1. SrCoAl6 (space group P4/mmm): r²SCAN average interband ε₂ between 800 and 2500 nm 32
2. Zr5Pb3O (space group P63/mcm): r²SCAN unscreened free-electron (Drude) plasma energy 2.84 eV, minimum unscreened plasma energy over polarizations 2.04 eV, energy of the lowest-lying plasmon 15.45 eV, opaque-surface solar absorptance α_sol 50 %, luminous transmittance of a 10 nm thick film 25 %, width of the energy range where the principal components of Re ε differ in sign 0.00 eV
3. lithium ytterbium gallium fluoride (LiYbGaF₆) (space group P3̄1c, no. 163): HSE calculated minimum direct band gap 1.86 eV, calculated band gap with SOC 1.20 eV, calculated lowest direct energy gap with spin–orbit effects 1.20 eV
4. cobalt silicide (Co₈Si) (space group I4/mmm, no. 139): r²SCAN avg. Bader vol. (Co) 10.7 Å3, avg. Bader vol. (Si) 12.2 Å3
5. rubidium strontium uranium sulfide (Rb₄SrU₃S₁₂) (space group Im3̄m, no. 229): r²SCAN+rVV10 shifted to the HSE06 gap direct-transition absorption coefficient α(589 nm) 33 per μm, ideal solar cell efficiency for a 0.5 μm thick absorber with direct absorption only 32.6 %
6. HoLu2N3 (space group P-3m1): r²SCAN CBM effective mass 0.18 m0
7. Ta-Nb-Ru compound Ta₄Nb₄Ru (space group I4/mmm, no. 139): r²SCAN interband imaginary permittivity ε″ at 3 eV 18, interband imaginary permittivity ε″ at 5 eV 17
8. Al2CrF9 (space group P-3m1): r²SCAN+U hole effective mass in the ab plane 6.7 m0